Computed values

GGA-PBEsol predicts that W in the Σ11 (332) symmetric grain boundary with a [1-10] tilt axis in bcc Mo (1.07 solute atoms per nm²) (remark: the same calculation in r2SCAN missed its lab check; the solute's site lies off the boundary plane) has a segregation energy at the most favorable segregation site, referenced to the lowest-energy bulk Mo site (negative means segregation is favorable) of 0.01 eV.